Simulation summary

compound  case  functional  remark  result
Rh(hfac)(CO)* → Rh(CO)* + hfac* on the Rh(100) surface  hfac: hexafluoroacetylacetonate  harmonic transition-state theory on optB88-vdW//rev-vdW-DF2  the same calculation in rev-vdW-DF2 missed its lab check on barriers  log10 k_f(200 °C) in s⁻¹ 0.4; log10 k_f(300 °C) in s⁻¹ 2.5; log10 k_f(400 °C) in s⁻¹ 4.0; common logarithm of the rate constant of the back reaction in s⁻¹ per site, at 300 °C and unit coverages 5.5
CH3OH* decomposition into CH3* and OH* on the Mo(110) surface carrying 2.3 acac groups per nm²  1.75 nm² cell, acac: acetylacetonate  harmonic transition-state theory on RPBE//rev-vdW-DF2  the layer has a lower arrangement that the search missed; the barrier may be too low, as DFT didn't follow the whole path  log10 k_f(200 °C) in s⁻¹ 2.9; log10 k_f(300 °C) in s⁻¹ 4.9; log10 k_f(400 °C) in s⁻¹ 6.4; decadic logarithm of the reactive sticking coefficient at 300 °C in the absence of blocking by the layer -13.3
reaction RuHF4* + H* → RuF4* + H2* on the Ru(0001) surface  -  harmonic transition-state theory on rev-vdW-DF2  this method missed its lab check on barriers; the saddle has no imaginary mode on a rigid slab  log10 of the forward rate coefficient in s⁻¹ per surface site at 200 °C, for unit coverages of the reactants 3.0; log10 of the forward rate coefficient in s⁻¹ per surface site at 300 °C, for unit coverages of the reactants 4.9; log10 of the forward rate coefficient in s⁻¹ per surface site at 400 °C, for unit coverages of the reactants 6.3; common logarithm of the rate constant of the back reaction in s⁻¹ per site, at 300 °C and unit coverages 7.0
CO* elimination from Ir(acac)(CO)2* to Ir(acac)(CO)* on Ir(211) precovered by 2.2 B per nm²  1.82 nm² cell, acac: acetylacetonate  harmonic transition-state theory on optB88-vdW//rev-vdW-DF2  the same calculation in rev-vdW-DF2 missed its lab check on clean surfaces' barriers; may be too fast, as any rise to the separated fragments isn't counted  log10 k_f(200 °C) in s⁻¹ 10.6; log10 k_f(300 °C) in s⁻¹ 11.0; log10 k_f(400 °C) in s⁻¹ 11.2; log10 of the reactive uptake coefficient per gas-surface collision at T = 300 °C 0.0
reaction of adsorbed AlCl2 with adsorbed CuI to form adsorbed AlCl2I and an adsorbed copper atom on Al/Cu-terminated θ-CuAl2(101)  -  harmonic transition-state theory on r²SCAN+rVV10//rev-vdW-DF2  the same calculation in rev-vdW-DF2 missed its lab check on barriers; the saddle is only one stage's, and another may be higher; DFT didn't follow the whole path  log10 of the forward rate coefficient in s⁻¹ per surface site at 200 °C, for unit coverages of the reactants 8.0; log10 of the forward rate coefficient in s⁻¹ per surface site at 300 °C, for unit coverages of the reactants 8.7; log10 of the forward rate coefficient in s⁻¹ per surface site at 400 °C, for unit coverages of the reactants 9.1; common logarithm of the rate constant of the back reaction in s⁻¹ per site, at 300 °C and unit coverages 9.6
TiSi2(111) surface reaction SiH2I2* → SiH2I* + I* (C54 structure, Si-terminated slab, 15.4 at./nm² of preadsorbed F)  1.36 nm² cell  harmonic transition-state theory on RPBE//rev-vdW-DF2  the surface itself rearranges; the layer rearranges into a lower form than its reference; the layer has a lower arrangement that the search missed; counts from the reactant's rearranged layer; the top may be too high, as its layer is in a higher form than the reactant's; may include a further rebuilding of the surface; the reactant is unbound in this method, so this means little  log10 k_f(200 °C) in s⁻¹ -19.6; log10 k_f(300 °C) in s⁻¹ -14.0; log10 k_f(400 °C) in s⁻¹ -10.1
the reaction ZrBr* + H* → Zr* + HBr* on Al-terminated D023-ZrAl3(110)  -  harmonic transition-state theory on optB88-vdW//rev-vdW-DF2  the same calculation in rev-vdW-DF2 missed its lab check on barriers; a lower minimum lies just before the saddle  log10 of the forward rate coefficient in s⁻¹ per surface site at 200 °C, for unit coverages of the reactants -15.0; log10 of the forward rate coefficient in s⁻¹ per surface site at 300 °C, for unit coverages of the reactants -10.0; log10 of the forward rate coefficient in s⁻¹ per surface site at 400 °C, for unit coverages of the reactants -6.5
reaction Al(iPr-amd)Cl* → AlCl* + iPr-amd* on Al/Cu-terminated η2-CuAl(001) (axes b < c < a)  iPr-amd: N,N'-diisopropylacetamidinate  harmonic transition-state theory on r²SCAN+rVV10//rev-vdW-DF2  the same calculation in rev-vdW-DF2 missed its lab check on barriers; DFT didn't follow the whole path  log10 k_f(200 °C) in s⁻¹ -2.2; log10 k_f(300 °C) in s⁻¹ 0.7; log10 k_f(400 °C) in s⁻¹ 2.7; common logarithm of the rate constant of the back reaction in s⁻¹ per site, at 300 °C and unit coverages 4.2
dissociation of SiHCH3* into SiCH3* and H* on the Si-terminated HfSi(210) surface (lattice parameters b < c < a)  -  harmonic transition-state theory on optB88-vdW//rev-vdW-DF2  the same calculation in rev-vdW-DF2 missed its lab check on barriers  log10 k_f(200 °C) in s⁻¹ 7.6; log10 k_f(300 °C) in s⁻¹ 8.7; log10 k_f(400 °C) in s⁻¹ 9.4; common logarithm of the rate constant of the back reaction in s⁻¹ per site, at 300 °C and unit coverages 12.9
reaction Ni(Cp)* → Ni(cyclo[CCHCHCHCH])* + H* on Al-terminated NiAl(100)  -  harmonic transition-state theory on r²SCAN+rVV10//rev-vdW-DF2  the same calculation in rev-vdW-DF2 missed its lab check on barriers  log10 k_f(200 °C) in s⁻¹ -2.1; log10 k_f(300 °C) in s⁻¹ 0.5; log10 k_f(400 °C) in s⁻¹ 2.3; common logarithm of the rate constant of the back reaction in s⁻¹ per site, at 300 °C and unit coverages 1.2